Calculations on ErRuSn (P-62m, #189) with DFT-PBE yield a bulk modulus of 108 GPa. Calculations on LuNi2Al3 (P6/mmm, #191) with DFT-PBE yield a bulk modulus of 117 GPa. With DFT-r2SCAN, we obtain for HfIrPt2 (P4/mmm, #123) a bulk modulus of 268 GPa. With r2SCAN+rVV10, we obtain for SnF4 (I4/mmm) a bulk modulus of 63 GPa. Calculations on CuBS2 (Pna21) with DFT-PBE yield a bulk modulus of 112 GPa. Calculations on NbSb (P6_3/mmc, #194) with DFT-PBE yield a bulk modulus of 124 GPa. With r2SCAN+rVV10, we obtain for LiAg2I3 (Cmme, #67) a bulk modulus of 15 GPa. With r2SCAN+U, we obtain for CrIr2O6 (P4_2/mnm, #136) a bulk modulus of 266 GPa. With DFT-PBE, we obtain for Na3BS3 (P-1) a bulk modulus of 23 GPa. Calculations on KLaSiSe4 (P2_1, #4) with DFT-r2SCAN yield a bulk modulus of 20 GPa. With DFT-r2SCAN, we obtain for LaNiGa (P-62m) a bulk modulus of 81 GPa. Calculations on Ti2RuAu2 (I4/mmm, #139) (spin-unpolarized) with DFT-r2SCAN yield a bulk modulus of 191 GPa. Calculations on MnGeO4 (I4_1md, #109) with DFT-r2SCAN yield a bulk modulus of 254 GPa. With DFT-r2SCAN, we obtain for GdPd5PtBi (P4/mmm) a bulk modulus of 145 GPa. With DFT-r2SCAN, we obtain for Pd2HgIn (P4/mmm, #123) a bulk modulus of 128 GPa. With DFT-PBE, we obtain for LuBeSi (P6_3/mmc, #194) a bulk modulus of 99 GPa.